Al3AuNb2 (space group P4/mmm); G₀W₀@r2SCAN; G0W0 electron lifetime at 2 eV: 7.6 fs; G0W0 electron inelastic scattering length at 2 eV: 4.0 nm; G0W0 electron inelastic scattering length at 5 eV: 1.3 nm; inelastic lifetime τ of 2 eV holes in the G0W0 approximation: 7.4 fs; hole IMFP at 2 eV (G0W0): 3.08 nm
GaNi4Ge3 (space group Pmc2_1); G₀W₀@r2SCAN; G0W0 electron lifetime at 2 eV: 9.1 fs; G0W0 electron inelastic scattering length at 2 eV: 5.5 nm; G0W0 electron inelastic scattering length at 5 eV: 1.5 nm; inelastic lifetime τ of 2 eV holes in the G0W0 approximation: 5.5 fs; hole IMFP at 2 eV (G0W0): 0.5 nm
SrNi3S3 (space group P63/m); G₀W₀@r2SCAN; G0W0 electron lifetime at 2 eV: 2.57 fs; G0W0 electron inelastic scattering length at 2 eV: 1.0 nm; G0W0 electron inelastic scattering length at 5 eV: 1.0 nm; inelastic lifetime τ of 2 eV holes in the G0W0 approximation: 1.6 fs; hole IMFP at 2 eV (G0W0): 0.1 nm
NbTaC2 (space group R-3m); G₀W₀@r2SCAN; G0W0 electron lifetime at 2 eV: 8.5 fs; G0W0 electron inelastic scattering length at 2 eV: 5.8 nm; G0W0 electron inelastic scattering length at 5 eV: 1.6 nm; inelastic lifetime τ of 2 eV holes in the G0W0 approximation: 12.9 fs; hole IMFP at 2 eV (G0W0): 7.7 nm
BaCu6P2 (space group P4/mmm), start: r²SCAN; G₀W₀@r2SCAN; G0W0 electron lifetime at 2 eV: 8.3 fs; G0W0 electron inelastic scattering length at 2 eV: 4.6 nm; inelastic lifetime τ of 2 eV holes in the G0W0 approximation: 12.7 fs; hole IMFP at 2 eV (G0W0): 1.3 nm; G0W0 electron inelastic scattering length at 5 eV: 1.6 nm
TlCd3Sr4 (space group I4/mmm); G₀W₀@r2SCAN; G0W0 electron lifetime at 2 eV: 5.9 fs; G0W0 electron inelastic scattering length at 2 eV: 3.0 nm; G0W0 electron inelastic scattering length at 5 eV: 0.7 nm; inelastic lifetime τ of 2 eV holes in the G0W0 approximation: 1.8 fs; hole IMFP at 2 eV (G0W0): 1.2 nm
MgAg2In (space group Fm-3m); G₀W₀@r2SCAN; G0W0 electron lifetime at 2 eV: 23.3 fs; G0W0 electron inelastic scattering length at 2 eV: 28.9 nm; G0W0 electron inelastic scattering length at 5 eV: 5.08 nm; inelastic lifetime τ of 2 eV holes in the G0W0 approximation: 11.8 fs; hole IMFP at 2 eV (G0W0): 13.9 nm
CaSr4Ge3 (space group I4/mcm); G₀W₀@r2SCAN; G0W0 electron lifetime at 2 eV: 10.9 fs; G0W0 electron inelastic scattering length at 2 eV: 2.2 nm; G0W0 electron inelastic scattering length at 5 eV: 0.4 nm; inelastic lifetime τ of 2 eV holes in the G0W0 approximation: 2.9 fs; hole IMFP at 2 eV (G0W0): 0.8 nm
MoTi3N4 (space group Pm-3m); G₀W₀@r2SCAN; G0W0 electron lifetime at 2 eV: 3.4 fs; G0W0 electron inelastic scattering length at 2 eV: 0.7 nm; G0W0 electron inelastic scattering length at 5 eV: 0.4 nm; inelastic lifetime τ of 2 eV holes in the G0W0 approximation: 3.6 fs; hole IMFP at 2 eV (G0W0): 2.94 nm